DFT results

We ran r2SCAN+rVV10 on the reaction Ge-Se + H2O → Ge-OH + H-Se of one molecule with one Ge-Se bond in a-GeSe2 (at one 2.34 Å bond picked for a low transition state, with the attacked Ge bonded to 4 Se, and the leaving Se to 2 Ge at an angle of 103° to the bond) (remark: this method missed its lab check on reaction energies; a learned potential made the glass) and found that its ΔG of reaction at 25 °C, 1 bar per gas is 0.57 eV, its ΔG of reaction at 400 °C, 1 bar per gas is 1.13 eV and its ΔG of reaction at 900 °C, 1 bar per gas is 1.82 eV.
When the reaction Ga-O + HCl → Ga-Cl + H-O of one molecule with one Ga-O bond in a-InGaZnO4 (at one 1.91 Å bond picked for a low transition state and for a low product, with the attacked Ga bonded to 5 O, and the leaving O to 3 Ga at angles of 125° and 131° to the bond) is calculated with r2SCAN+rVV10 (remark: this method missed its lab check on reaction energies; a learned potential made the glass; other bonds change too; the search is unsure in glasses with a metal; the molecule falls apart with no barrier; includes a lasting rearrangement of the glass), the ΔG of reaction at 25 °C, 1 bar per gas is -0.54 eV, the ΔG of reaction at 400 °C, 1 bar per gas is 0.02 eV and the ΔG of reaction at 900 °C, 1 bar per gas is 0.75 eV.
We ran r2SCAN+rVV10 on the reaction Nb-O + CH3OH → Nb-OCH3 + H-O of one molecule with one Nb-O bond in a-Nb2O5 (at one 2.15 Å bond picked as typical, with the attacked Nb bonded to 6 O, and the leaving O to 3 Nb at angles of 118° and 131° to the bond) (remark: this method missed its lab check on reaction energies; a learned potential made the glass; other bonds change too; the search is unsure in glasses with a metal; the attacked bond doesn't fully break) and found that its ΔG of reaction at 25 °C, 1 bar per gas is 1.41 eV, its ΔG of reaction at 400 °C, 1 bar per gas is 2.17 eV and its ΔG of reaction at 900 °C, 1 bar per gas is 3.15 eV.
When the reaction Si-C + HBr → Si-Br + H-C of one molecule with one Si-C bond in amorphous organosilica (SiCOH) with a quarter of its siloxane linkages replaced by Si-CH2-Si (represented by Si32C16O48H32) (at one 1.85 Å bond picked as typical, with the attacked Si bonded to 2 O and 2 C, and the leaving C to 2 H and 2 Si at angles of 109°, 109° and 110° to the bond) is calculated with r2SCAN+rVV10 (remark: this method missed its lab check on reaction energies; the glass is a bond-switching model), the ΔG of reaction at 25 °C, 1 bar per gas is 0.99 eV, the ΔG of reaction at 400 °C, 1 bar per gas is 1.56 eV and the ΔG of reaction at 900 °C, 1 bar per gas is 2.30 eV.
When the reaction Si-O + H2 → Si-H + H-O of one molecule with one Si-O bond in bond-switching model of amorphous SiO2 at normal density (at one 1.62 Å bond picked for a low transition state, with the attacked Si bonded to 4 O, and the leaving O to 2 Si at an angle of 122° to the bond) is calculated with r2SCAN+rVV10 (remark: this method missed its lab check on reaction energies; the glass is a bond-switching model; the attacked bond doesn't fully break), the ΔG of reaction at 25 °C, 1 bar per gas is 1.58 eV, the ΔG of reaction at 400 °C, 1 bar per gas is 2.08 eV and the ΔG of reaction at 900 °C, 1 bar per gas is 2.74 eV.
When the reaction B-C + CH3OH → B-OCH3 + H-C of one molecule with one B-C bond in amorphous SiBCN with 8% H (modelled as Si28B24N54C8H10) (at one 1.6 Å bond picked as typical, with the attacked B bonded to 2 N and 1 C, and the leaving C to 4 B at angles of 108°, 118° and 119° to the bond) is calculated with r2SCAN+rVV10 (remark: this method missed its lab check on reaction energies; the glass is a bond-switching model; this glass's gap and easiest reactions may be those of defects), the ΔG of reaction at 25 °C, 1 bar per gas is 1.37 eV, the ΔG of reaction at 400 °C, 1 bar per gas is 2.15 eV and the ΔG of reaction at 900 °C, 1 bar per gas is 3.15 eV.